{"compound": "reaction Rh(CH2CHCHCH2)(Cp)* → Rh(CH2CHCCH2)(Cp)* + H* on Rh(111)", "method": "harmonic transition-state theory on rev-vdW-DF2", "remark": "this method missed its lab check on barriers; an adsorbate's ring lies on the surface, and has nearly left its metal", "log10 of the forward rate constant in s⁻¹ at 200 °C": 7.0, "log10 of the forward rate constant in s⁻¹ at 300 °C": 7.9, "log10 of the forward rate constant in s⁻¹ at 400 °C": 8.6}
{"compound": "Si2H6* → 2 SiH3* over the (111) face of C54-structured TiSi2, Si-terminated and bearing 1.7 C6H6 per nm²", "system": "slab cell with a surface area of 1.82 nm²", "method": "RPBE//rev-vdW-DF2", "remark": "an adsorbed state may be short-lived; it may split as it lands; the saddle is mainly another motion than the bond's breaking; further bonds break past the saddle; the reactant is unbound in this method, so this means little", "intrinsic activation energy of the surface step, from the adsorbed reactant [eV]": 0.39}
{"compound": "cubic ZnSe", "system": "oxygen interstitial", "method": "DD-RSH-CAM", "dNN(O–Se) at q = +1 [Å]": 1.71}
{"compound": "surface reaction CH3OH_ads → CH2OH_ads + H_ads on Mo(110) with 12.5 × 10¹⁴ cm⁻² of preadsorbed CO", "system": "slab cell with a surface area of 1.12 nm²", "method": "RPBE//rev-vdW-DF2", "reverse activation barrier from the separately adsorbed products [eV]": 0.61, "TS energy vs. gas-phase reactant [eV]": 2.54, "ΔETS relative to the clean surface (gas-phase reference for both) [eV]": 1.90}